When a rock-salt MgO supercell with 6 of its 16 Mg atoms replaced by Be (single stress-free SQS, space group P1, pseudocubic axes a ≤ b ≤ c, single-domain response at 0 K and constant strain) is calculated with r2SCAN+rVV10 with PBEsol's Born charges and ε∞ (remark: this method missed its lab check; the rock-salt cell is probably only metastable; the rock-salt cell is far from its ideal form; r2SCAN+rVV10 misses the rise in permittivity seen in real (Be,Mg)O films), the static relative permittivity along the b axis is 15.6 and the εc(0) is 7.00.
We ran r2SCAN on an O atom (bonded to 2 In and 2 Zn; 3.78 Å from the defect) at interstitial H (charge +1; as a hydroxyl; nearest metals Zn at 2.4 Å, Zn at 2.4 Å, Zn at 2.5 Å, Zn at 2.7 Å and In at 2.7 Å) in In-Ga-Zn oxide (amorphous, 1:1:4 metal atomic ratio) (remark: such values missed their lab check; a learned potential made the glass) and found that its nuclear quadrupole coupling constant C_Q of ¹⁷O is -2.90 MHz and its ηQ is 0.33.